B2AsP (space group Pmc21, no. 26) was studied in RPA@r²SCAN, where its E_form equals -0.31 eV atom⁻¹.
Within HSE06 hybrid DFT, Hf2ZrGeN4O2 (space group P4mm) (2 + 2 superlattice) is found to have a volume of 16.2 Å^3/atom.
K2BiSbS2Te2 (space group Pm, no. 6) (SL with (m, n) = (1, 1)) was studied in MACE-MPA-0 (machine-learned potential), where its volume equals 32.2 Å^3/atom.
Zr2Pd4ZnGa (space group P-6m2, no. 187) (SL with (m, n) = (2, 2)) was studied in DFT-LDA, where its density of states within about 0.4 eV of the Fermi energy equals 0.574 states/eV per atom.
Ag2CuNi (space group Cmmm, no. 65) (SL with (m, n) = (1, 1)) was studied in PET-OMat-S (machine-learned potential), where its G_Hill equals 37.06 GPa, its Hill-averaged Young's modulus equals 100.9 GPa, its maximum phonon frequency at Γ (simulation cell) equals 250.8 cm-1, its Hill-averaged Poisson ratio equals 0.361, its longitudinal wave speed c_L in a polycrystal equals 4.188 km s⁻¹ and its polycrystalline transverse sound velocity equals 1.953 km s⁻¹.
Within HSE06 hybrid DFT, MgPb2SnSe2S2 (space group P21/m, no. 11) (SL with (m, n) = (2, 2)) is found to have an E_form of -0.72 eV atom⁻¹.
Within HSE12, SrLiP (space group P-6m2, no. 187) is found to have a bulk elastic modulus of 46 GPa.
Within GGA-PBEsol, TlAgS (space group P4/nmm) is found to have a CBM effective mass of 0.14 m_e.